Calculated properties

Cd$_{6}$STe$_{5}$ (P3m1), tellurium-site bismuth (site 1 of 5), substituted fraction x = 1/15 / LDA (remark: doubtful: the moment doesn't fit the electron count, so bands are partly filled on this k-mesh) / net spin moment of the cell: 0.556 μB / largest spin moment on one atom: 0.228 μB
K2NiF4-type Ba$_{2}$ZrO$_{4}$, zirconium-site iridium, substituted fraction x = 1/5 / r2SCAN / net spin moment of the cell: 1 μB / largest spin moment on one atom: 0.513 μB
Mg$_{3}$ZnO$_{4}$ (magnesium zinc oxide) (C2/c), neutral magnesium vacancy (site 1 of 2), 32-atom host supercell / PBEsol (remark: doubtful: the moment doesn't fit the electron count, so bands are partly filled on this k-mesh) / net spin moment of the cell: 1.862 μB / largest spin moment on one atom: 0.208 μB
KHBrI (Pm), neutral native potassium interstitial, 48-atom host supercell / HSE06 (remark: doubtful) / net spin moment of the cell: 1 μB
NaCrSe$_{2}$ (sodium chromium selenide) (P$\bar{3}$m1), neutral native selenium interstitial, 36-atom host supercell / TASK / net spin moment of the cell: 27 μB / largest spin moment on one atom: 3.488 μB
ilmenite NiTiO3 (R-3), Mo substituting for Ti, 25% Mo / r2SCAN (remark: not the ground state; doubtful) / net spin moment of the cell: 6 μB / largest spin moment on one atom: 1.638 μB
InGa$_{3}$N$_{4}$ (indium gallium nitride) (P3m1), neutral gallium vacancy (site 1 of 6), 48-atom host supercell / r2SCAN+D3(BJ) / net spin moment of the cell: 2.983 μB / largest spin moment on one atom: 0.588 μB
FrCdCl$_{3}$ (francium cadmium chloride) (P6$_{3}$/mmc), chlorine-site tellurium, substituted fraction x = 1/18 / r2SCAN / net spin moment of the cell: 0.999 μB / largest spin moment on one atom: 0.479 μB
TiSi$_{3}$C$_{4}$ (Amm2), neutral silicon vacancy (site 1 of 2), 64-atom host supercell / PBEsol / net spin moment of the cell: 0.005 μB / largest spin moment on one atom: 0.130 μB
Ag4Cl3Br (I-42m), S substituting for Cl (site 2 of 2), 1 in 12 / r2SCANh (remark: doubtful) / net spin moment of the cell: 1 μB / largest spin moment on one atom: 0.325 μB
In$_{3}$Ga$_{2}$Al$_{3}$As$_{8}$ (indium gallium aluminum arsenide) (P222), neutral arsenic vacancy (next to 2 Al, 1 Ga and 1 In), 32-atom host supercell / optB88-vdW (remark: doubtful) / net spin moment of the cell: 0.261 μB / largest spin moment on one atom: 0.053 μB
MgTlF$_{3}$ fluoroperovskite, neutral native thallium interstitial, 40-atom host supercell / HLE16 (remark: doubtful) / net spin moment of the cell: 0.332 μB / largest spin moment on one atom: 0.069 μB
Sr4SnO6 (R-3c), Sb substituting for Sn, 1 in 4 / MS-B86bl / net spin moment of the cell: 0.994 μB / largest spin moment on one atom: 0.225 μB
CsTe (cesium telluride) (Pbam), tellurium-site phosphorus, substituted fraction x = 1/16 / r2SCAN / net spin moment of the cell: 1 μB / largest spin moment on one atom: 0.422 μB
KCd2F5 (Immm), S substituting for F (3-fold site), 1 in 20 / PBEsol / net spin moment of the cell: 1 μB / largest spin moment on one atom: 0.507 μB
α-GeTe (R3m), Fe substituting for Ge, 3.7% Fe / PBEsol / net spin moment of the cell: 4 μB / largest spin moment on one atom: 3.085 μB
In$_{3}$Ga$_{5}$P$_{5}$As$_{3}$ (Pmm2), neutral phosphorus vacancy (site 1 of 5), 32-atom host supercell / r2SCAN+D3(BJ) (remark: doubtful) / net spin moment of the cell: 0.481 μB / largest spin moment on one atom: 0.051 μB
ZrRuI$_{6}$ (zirconium ruthenium iodide) (P31m), neutral zirconium antisite on the iodine site (site 2 of 2), 24-atom host supercell / r2SCAN+rVV10 (remark: doubtful) / net spin moment of the cell: 1 μB / largest spin moment on one atom: 0.752 μB
TaVO5 (Pnma), Hf substituting for V, 1 in 4 / PBEsol (remark: doubtful) / net spin moment of the cell: 0.075 μB / largest spin moment on one atom: 0.047 μB
ThCdNAs (R-3m), S substituting for N, 1 in 8 / r2SCAN / net spin moment of the cell: 1 μB / largest spin moment on one atom: 0.061 μB
Cd$_{3}$Hg$_{3}$S$_{5}$Te (P3m1), mercury-site gallium (site 3 of 3), substituted fraction x = 1/9 / PBEsol (remark: doubtful) / net spin moment of the cell: 0.296 μB / largest spin moment on one atom: 0.023 μB
Bi$_{2}$O$_{2}$ClBr (P4mm), bismuth-site hafnium (site 2 of 2), substituted fraction x = 1/8 / rev-vdW-DF2 (remark: doubtful) / net spin moment of the cell: 0.209 μB / largest spin moment on one atom: 0.023 μB
Ba$_{2}$AlTaO$_{6}$ (barium aluminum tantalum oxide) (Fm$\bar{3}$m), tantalum-site iridium, substituted fraction x = 1/4 / optB88-vdW / net spin moment of the cell: 2 μB / largest spin moment on one atom: 0.960 μB
zinc-blende ZnS (F-43m), Re substituting for Zn, 25% Re / LDA+U (remark: doubtful: the moment doesn't fit the electron count, so bands are partly filled on this k-mesh) / net spin moment of the cell: 0.729 μB / largest spin moment on one atom: 0.244 μB